Calculated properties

formula, space group, case, theory, result
zinc-blende GaSb, F4̄3m, "(111) biaxial strain, ε = -1.2%", r2SCAN+rVV10, "energy relative to the unstrained cell 3.092 meV/atom; mean in-plane stress, positive in tension -1.532 GPa"
tetragonal LaCu₃Si, P4mm, -, PBEsol, volume 17 Å³/atom
trigonal Rb₂TeO₃, P321, "(0001) biaxial strain, ε = +0.75%", r2SCAN+SOC, "energy relative to the unstrained cell 0.464 meV/atom; mean in-plane stress, positive in tension 0.425 GPa"
monoclinic LiFeO₂, P2/c, -, HSE06, calculated band gap 3.5 eV
tetragonal Ru₂NiAl₃, P4/mmm, -, HSE06, formation energy -0.9 eV/atom
Co2Fe, C2/c, -1.2% uniaxial strain along [010], PBEsol, "density of states within about 0.2 eV of the Fermi level 1.113 states/eV per atom; spin polarisation near the Fermi level -46.39 %; largest spin moment on one atom 2.503 μB; energy relative to the unstrained cell 0.725 meV/atom; uniaxial stress, positive in tension -1.898 GPa"
Ni3AgN, Pm-3m, "+3% biaxial strain in the (001) plane, other dimensions held", r²SCAN, mean distance to the nearest neighbour 2.084 Å; shortest distance from Ag to its first shell of neighbours 2.722 Å; longest distance from Ag to its first shell of neighbours 2.762 Å
orthorhombic Ni₅Sn, Cmmm, -, MS-PBEl, volume 12 Å³/atom